Computed values

crystal, space group, method, E_f [eV atom⁻¹]
RuSeS, "P213, No. 198", r2SCAN meta-GGA, -0.60